Simulation summary

Calculations on zinc-blende-type AlN alloyed with Sc at a cation fraction of 27.1% (σ = 0, single SQS configuration, Al35Sc13N48) with r²SCAN+rVV10 yield a volume per cation site of 22.78 Å³. Calculations on CH2CHCHC adsorbed on Si-terminated tetragonal WSi2(112) with rev-vdW-DF2 (remark: the surface itself rearranges) yield a net Bader charge on the adsorbate of -2.20 e, a work function change on adsorption (one adsorbate per 1.24 nm²) of -0.25 eV and a highest harmonic wavenumber of the adsorbate of 3034 cm-1.